Calculated properties

We ran HSE06 hybrid DFT on rhombohedral thallium arsenic selenide (#160) (at 1.5 GPa) and found that its change in cell volume is -7.631 %.
When LiO (P-6m2) (at 12 GPa) is calculated with r2SCAN meta-GGA, the change in cell volume is -10.24 %.
We ran HSE06 hybrid DFT on GaB2NAs2 (P3m1) (at 1.5 GPa) and found that its change in cell volume is -0.972 %.
We ran r2SCAN meta-GGA on tetragonal Pd2AuZn3 (#123) (at 10 GPa) and found that its change in cell volume is -5.598 %.